DFT results

| crystal | case | theory | remark | result |
|---|---|---|---|---|
| cleavage of the Si–Sb bond between Si(OH)3 and SbH2 by OH⁻ (aq), cluster model of antimony-doped Si | 3 further explicit waters, etchant at 1 mol/L, associative path | ωB97M-V/C-PCM//B3LYP-D4 | this method missed its lab check; in ωB97M-V/SMD it lies below a neighboring minimum, so is no barrier from that side | Gibbs energy of the second transition state relative to the separated reactants (Si-Sb breaks, 25 °C) -20.9 kJ/mol |
| CH3CH2O adsorbed on Rh(111) precovered with 1.9 (EtCp) per nm² | 1.57 nm² cell | rev-vdW-DF2 | - | net Bader charge on the adsorbate -0.45 e; work function change on adsorption -0.08 eV; highest harmonic wavenumber of the adsorbate 3004 cm-1 |
| interstitial Zr in amorphous Si3N4 | charge +2, Fermi level at mid-gap, mean over cells' lowest sites | r2SCAN+rVV10 on r2SCAN geometries | not checked against measurements; a learned potential made the glass; the guest binds to a flaw of the glass in some cells | solution energy (against bulk Zr) 0.08 eV; solution energy (against a free Zr atom) -5.88 eV |
| the aqueous cleavage of the Si-O bond of Si(CH2CH2CF3)(CH3)2-OSiH3 (a cluster model of a silylated oxide or low-k film) by H3PO4 | 3 further explicit waters, etchant at 1 mol/L, direct path with no adduct | LC-ωPBE-D3(BJ)/SMD//B3LYP-D4 | this method missed its lab check; the change with temperature is unreliable | log10 of the Eyring rate per bond in s⁻¹ (80 °C, 1 mol/L of etchant) -4.3; log10 of the Eyring rate per bond in s⁻¹ (160 °C, 1 mol/L of etchant) -3.2 |